{"compound": "monoclinic SnNiCuAg", "space_group": "No. 11", "system": "(010)-oriented surface, d_slab = 4.3 Å", "method": "MACE-MPA-0 (machine-learned potential)", "surface energy [J/m²]": 0.78}
{"compound": "tetragonal ZnPt₄Co", "space_group": "No. 123", "system": "(110)-oriented surface, d_slab = 5.8 Å", "method": "PBEsol+SOC", "surface energy [J/m²]": 2.26}